With r2SCAN+U, we obtain for Cr2Ti2O7 (P-1, no. 2) a frequency of the softest optical mode at the Brillouin-zone center of 156 cm^-1.